We ran PBE on Cd₂BeS₂Se [No. 44] and found that its electron effective mass is 0.16 m_e.

We ran PW91 on Li₄SrSe₂Br₂ [No. 123] and found that its electron effective mass is 0.62 m_e.

We ran PBE on palladium diphosphide [No. 15] (+0.5% biaxial strain in the (001) plane) and found that its electron effective mass is 0.23 m_e.

We ran vdW-DF2 on In₂GaAlP₄ [No. 160] (-2.4% uniaxial strain along [11-20]) and found that its electron effective mass is 0.10 m_e.

We ran PBE on KCuSeO₆ [No. 149] (at 12 GPa) (remark: doubtful) and found that its electron effective mass is 2.63 m_e.

We ran WC on GeSi₁₁ [No. 115] (remark: doubtful) and found that its electron effective mass is 0.26 m_e.

We ran PBE on Ba₃Zr₂HfO₉ [No. 164] and found that its electron effective mass is 0.51 m_e.

When SrAl₂TiO₆ [No. 155] is calculated with PBEsol (remark: doubtful), the electron effective mass is 1.56 m_e.

When WMo₃S₅Se₃ [No. 8] (+0.8% biaxial strain in the (100) plane) is calculated with PBE+D3(BJ) (remark: doubtful), the electron effective mass is 0.59 m_e.

We ran PBEsol on BeS₂ [No. 66] and found that its electron effective mass is 0.27 m_e.

When Ba₃HfTi₂O₉ [No. 164] is calculated with mBJ, the electron effective mass is 0.94 m_e.

We ran PBE on Mg₃ZnSi₂O₈ [No. 166] (+2.4% biaxial strain in the (0001) plane, other dimensions held) and found that its electron effective mass is 0.34 m_e.

We ran PBE+U on ilmenite-type MnNiO₃ [No. 148] (-2.4% biaxial strain in the (11-20) plane) and found that its electron effective mass is 2.70 m_e.

When CaSrO4 [I422] is calculated with PBEsol, the electron effective mass is 0.74 m_e.

We ran RPBE on BaAl₂TiO₆ [No. 155] and found that its electron effective mass is 1.09 m_e.

When a sheet of Bi3SbS3Te3 (-2% biaxial strain in its plane) is calculated with PBE+D3, the electron effective mass is 0.13 m_e.

When Ga6PAs5 [P3m1] is calculated with LDA, the electron effective mass is 0.05 m_e.

We ran r2SCAN on Ti2N2O [Cmc21] (-2% biaxial strain in the (100) plane) and found that its electron effective mass is 0.99 m_e.

We ran PBE on Co₂SbAsS₂ [No. 4] (-0.8% biaxial strain in the (001) plane) (remark: doubtful) and found that its electron effective mass is 3.43 m_e.

We ran mBJ on SnHfSi₂O₈ [No. 8] and found that its electron effective mass is 0.51 m_e.

We ran PBEsol on Cu₂GaAlO₄ [No. 164] (-1% biaxial strain in the (0001) plane) and found that its electron effective mass is 0.54 m_e.

We ran r2SCAN on cadmium metasilicate [No. 8] (on the lattice of ZnSiO3) and found that its electron effective mass is 0.34 m_e.

We ran PBE+D3 on orthorhombic perovskite magnesium metagermanate (+1.5% uniaxial strain along [001]) and found that its electron effective mass is 0.35 m_e.

We ran PW91 on 10H-zinc sulphide and found that its electron effective mass is 0.18 m_e. Experimentally, ZnS (phase not stated) has an electron mass of 0.28 m_e (300 K).

We ran PBE on HfWO₅ [No. 31] (+2% biaxial strain in the (010) plane, other dimensions held) and found that its electron effective mass is 0.76 m_e.

When Mg₆STe₅ [No. 8] is calculated with PBE, the electron effective mass is 0.22 m_e.

When Bi₂O₂BrI [No. 99] is calculated with PBE+D3(BJ), the electron effective mass is 0.38 m_e.

We ran r2SCAN+D3(BJ) on W₂SSeTe₂ [No. 156] (-3% biaxial strain in the (0001) plane) and found that its electron effective mass is 0.49 m_e.

We ran LDA on MgZnSSe [No. 156] and found that its electron effective mass is 0.16 m_e.

When PbMgS₂ [No. 140] is calculated with r2SCAN, the electron effective mass is 0.29 m_e.

When ZrTi₃O₈ [No. 21] (-3% uniaxial strain along [001]) is calculated with LDA, the electron effective mass is 0.62 m_e.

We ran AM05 on K2ClBr [R-3m] (-0.5% biaxial strain in the (0001) plane) and found that its electron effective mass is 0.41 m_e.